DFT results

r2SCAN+D3(BJ)-ATM gives Ti₂Mo₂Ru (I4/mmm) a formation energy from the elements of -0.45 eV per atom. SCAN+rVV10 gives TiTaCo₂Al₄ (P4mm) (remark: doubtful: it includes the strain energy of another functional's geometry) a formation energy from the elements of -0.33 eV per atom. DFT-HSE06 gives Sc6Zn7 (R-3m) (remark: doubtful: it includes the strain energy of another functional's geometry) a formation energy from the elements of -0.25 eV per atom. DFT-PBEsol predicts that Nb₂Te₃ (C2/m) has a formation energy from the elements of -0.48 eV per atom. DFT-r2SCAN predicts that AcAt₃ (P6₃/m) has a formation energy from the elements of -1.89 eV per atom. DFT-HSE06 predicts that Mg₂LaCo₉ (R3̄m) (remark: doubtful: it includes the strain energy of another functional's geometry) has a formation energy from the elements of 0.02 eV per atom. OFR2 gives CrCu8 (I4/mmm) (remark: doubtful: it includes the strain energy of another functional's geometry) a formation energy from the elements of 0.10 eV per atom. BEEF-vdW gives TaNb₅Co₄Cu₂ (I4/mmm) (remark: doubtful: it includes the strain energy of another functional's geometry) a formation energy from the elements of 0.01 eV per atom. MACE-MPA-0 (machine-learned potential) gives Hf₂Co₃Ge (P6₃/mmc) a formation energy from the elements of -0.51 eV per atom. DFT-PBEsol gives Fe₅PtPdNi₃ (P4mm) a formation energy from the elements of -0.04 eV per atom. PET-MAD-S 1.6 (machine-learned potential) gives wurtzite boron phosphide (P6₃mc) a formation energy from the elements of -0.47 eV per atom. In the lab, BP (cubic, F-43m) shows a formation enthalpy of -27.6 kcal/mol (298 K). DFT-PBEsol predicts that YNbSe₄ (I4₁/a) has a formation energy from the elements of -0.99 eV per atom.